DFT results

crystal  symmetry  system  method  remark  result
tetragonal RuNiSi2 (1 1 0)  P4/mmm  6.2 Å film  RPBE  -  density of states within about 0.2 eV of the Fermi level 0.524 states/eV per atom
rhombohedral LiBiCl6  R-3  Zn-on-Li substitution, 1 in 4  MS2  doubtful: it includes the strain energy of another functional's geometry  substitution energy 0.87 eV
SiSn  Cm  -  PBEsol  -  lattice constant a 7.311 Å; lattice constant b 4.221 Å; lattice constant c 17.57 Å
orthorhombic Sc2TaNbO8  C222  -  PBEsol  -  elastic Debye temperature 438.8 K